{"compound": "ordinary near-interfacial Si–Si bond in a SiO₂-on-Si₀.₅Ge₀.₅(001) stack (Si₀.₅Ge₀.₅ strained to a_∥ = a_Si)", "system": "1.6 Å into the Si0.5Ge0.5 from interface 1, total charge 0, reaction: Si-Si + NH3 → Si-NH2 + H-Si", "method": "r2SCAN", "remark": "one path at one site in one model; an end point may not be fully relaxed; the start differs between HSE06 and r2SCAN; not checked against measurements", "energy of the initial state relative to the neutral site alone and NH3 in the gas [eV]": 0.33}
{"compound": "near-interface O vacancy in interface model 3 of SiO₂ on Si(001)", "system": "5.7 Å into the amorphous SiO2 from interface 1, total charge 0, reaction: Si-Si + NH3 → Si-NH2 + H-Si", "method": "r2SCAN+rVV10", "remark": "one path at one site in one model; an end point may not be fully relaxed; may include a change elsewhere in the stack; the path dips below its start; not checked against measurements", "energy of the initial state relative to the neutral site alone and NH3 in the gas [eV]": -0.62}